1. Nb$_2$CaS$_6$ in #12, uniaxial strain ε = -1% along [100]: r²SCAN volume 24.4 Å³ per atom
2. Ga$_2$ZnV in #119, uniaxial strain ε = +1.2% along [001]: LDA volume 13.8 Å³ per atom
3. CdCu$_4$Zr in #216: HSE06 volume 14.6 Å³ per atom
4. CdSn$_2$Pb$_3$S$_6$ in #12: PBEsol bulk modulus 60 GPa